DFT results

compound & space group & case & method & lattice constant a [Å] & lattice constant c [Å] & mean distance from the doped site to its 6 nearest neighbours [Å] & change in volume per atom [%] \\
\hline
vanadium niobium tantalum carbide VNb₂TaC₄ & P4/mmm, #123 & substitutional Hf impurity at the Nb site, 1 in 8 & r²SCAN & 4.423 & 4.423 & 2.230 & 0.713 \\